DFT results

With DFT-r2SCAN, we obtain for a (10-10) thin film of Sc2Co3Al (around 9 Å in thickness, indices relative to the ordered structure's axes) an electronic DOS in a window of about ±0.2 eV centered on the Fermi energy of 0.745 states/eV per atom, a spin polarisation of the electronic states near the Fermi level of -23.54 % and a maximum atom-resolved spin moment of 1.738 μB. With DFT-PBEsol, we obtain for Rb2PdH4 (space group I4/mmm, tetragonal) (remark: doubtful) a directionally averaged hole effective mass (harmonic mean) of 7.055 m_0. Calculations on Sb on the Se site (site 1 of 3) in W2SSe3 (space group Pmm2, orthorhombic) (site fraction 1/12) with DFT (LDA) (remark: doubtful) yield a total spin moment per cell of 0.010 μB and a maximum atom-resolved spin moment of 0.002 μB. Calculations on Cs2NaScH6 (space group Fm-3m) with DFT-r2SCAN yield a mean atomic volume of 18.2 Å^3/atom. With DFT-r2SCAN, we obtain for Ag substituting for Ni (site 1 of 2) in La4Ni3O8 (space group I4/mmm) (1 in 6) (remark: doubtful: two programs disagree under PBEsol) an electronic DOS in a window of about ±0.4 eV centered on the Fermi energy of 0.090 states/eV per atom, a spin polarisation of the electronic states near the Fermi level of -15.56 % and a total spin moment per cell of 2.996 μB. With rMS-RPBEl, we obtain for the BaCoNiP2 (1 0 0) surface (space group I-4m2, tetragonal) (7.6 Å thick layer) (remark: doubtful: it includes the strain energy of another functional's geometry) a surface energy of 0.74 J/m². Calculations on the CrIr (1 0 0) surface (space group Cmmm, orthorhombic) (11.4 Å thick layer) with DFT-r2SCAN (remark: doubtful) yield an E_vac − EF of 4.29 eV. Calculations on a (100) thin film of BaPt2Ga2 (thickness ≈ 9 Å, Sn substituted for the outermost Ga) with DFT-PBEsol yield an E_vac − EF of 3.47 eV. With DFT-HSE06, we obtain for Sb on the Cr site in CrGaAl2 (space group I4/mmm, tetragonal) (site fraction 1/8) a ΔE_sub of 2.40 eV. With HSE06+D3(BJ), we obtain for Cu2Sb2SeSTe2 (space group P2/m, monoclinic) (remark: doubtful: it includes the strain energy of another functional's geometry) a ΔH_mix relative to CuSbSeTe (R-3m) and CuSbSTe (R-3m) of 0.728 meV atom⁻¹. With DFT-r2SCAN, we obtain for Br on the Te site (site 2 of 4) in Cd5Hg3Se2Te6 (space group Pmm2, orthorhombic) (site fraction 1/12) (remark: doubtful) a ΔE_sub of -0.08 eV. With DFT-r2SCAN, we obtain for the V2RhC (11-20) surface (space group P63/mmc, hexagonal) (5.7 Å thick layer) an electronic DOS in a window of about ±0.2 eV centered on the Fermi energy of 0.943 states/eV per atom.